{"compound": "Si(111):H (1 H per top Si) + 5.2 HF/nm²", "system": "recoil ejection of F from the surface, outermost F coordinated to 1 Si of the surface, one run after a 8.741 eV kick straight out along the normal, lateral cell area 1.15 nm², 0 K", "method": "r²SCAN molecular dynamics", "force on fluorine directed back towards the surface at 5.89 fs [eV/Å]": 4.18, "force on fluorine directed back towards the surface at 12.63 fs [eV/Å]": 3.81, "force on fluorine directed back towards the surface at 20.68 fs [eV/Å]": 2.95, "force on fluorine directed back towards the surface at 29.68 fs [eV/Å]": 1.85, "force on fluorine directed back towards the surface at 41.68 fs [eV/Å]": 1.10, "force on fluorine directed back towards the surface at 55.18 fs [eV/Å]": 0.63}